Calculated properties

| Crystal | Case | Functional | Remark | Shortest Mg-Ni distance [Å] | Shortest Mg-Al distance [Å] | Bader charge of the Mg solute [e] | Expansion normal to the boundary, relative to the clean one [Å] |
|---|---|---|---|---|---|---|---|
| Mg substituting for Ni at the Σ9 (221)[1-10] symmetric tilt grain boundary in CsCl-type NiAl | 1.35 solute atoms per nm² | DFT-r2SCAN | a lower structure may exist | 2.40 | 2.58 | 1.55 | 0.08 |